Task: estimate the PET-OMat-S (machine-learned potential) result for AuHf2 [I4/mmm, #139] (-2.25% uniaxial strain along [100]).
Answer: strain energy 4.236 meV per atom and applied uniaxial stress (σ > 0 for tension) -2.920 GPa

Task: estimate the rev-vdW-DF2 result for MoSeTe [P-6m2] (+3.6% biaxial strain in the (0001) plane, other dimensions held).
Answer: strain energy 31.22 meV per atom and mean in-plane stress (negative in compression) 5.779 GPa

Task: estimate the DFT (LDA) result for a sheet of ZrHfS4 (+1% biaxial strain in its plane).
Answer: strain energy 2.069 meV per atom and average in-plane stress (tensile positive) 0.951 N/m

Q: What does PW91 give for AlGaP2 [R3m, #160] (+4.5% biaxial strain in the (0001) plane)?
A: The strain energy is 44.54 meV per atom and the mean in-plane stress (negative in compression) is 7.027 GPa.

Task: estimate the PBE+D3(BJ) result for Bi2Te2Se [R-3m, #166] (-3% biaxial strain in the (0001) plane).
Answer: strain energy 13.33 meV per atom and mean in-plane stress (negative in compression) -2.307 GPa

Task: estimate the PBE+D3 result for Zn5C2Te [P-62m, #189] (-3% biaxial strain in the (0001) plane).
Answer: strain energy 16.74 meV per atom and mean in-plane stress (negative in compression) -5.670 GPa

Task: estimate the DFT-PBEsol result for silver thioaluminate [P3m1, #156] (+2% uniaxial strain along [1-100], other dimensions held).
Answer: strain energy 2.854 meV per atom and applied uniaxial stress (σ > 0 for tension) 2.485 GPa

Task: estimate the MACE-MPA-0 (machine-learned potential) result for NiPtGeSi [P2_1/m, #11] (+3% uniaxial strain along [100]).
Answer: strain energy 5.113 meV per atom and applied uniaxial stress (σ > 0 for tension) 3.633 GPa